Simulation summary

Si(110), with one H on each top Si atom, etch step (*Si)SiCl3 + Cl(g) → *Si• + SiCl4(g) (Cl• breaking the last Si-Si back bond; once the site has reacted with 2 HCl), 1.25 nm² cell | r2SCAN+rVV10 (remark: the group breaks off before the etchant binds) | r(Si-Cl) at the TS, bond formed: 3.88 Å | Si···Si separation in the transition state, a bond that is broken: 3.43 Å | lower bound on the imaginary frequency of the transition state: 89 cm-1